DFT results

## InNi in Cmmm, #65, under 9 GPa
GGA-PBEsol results
cell volume per atom: 14.1 Å3/atom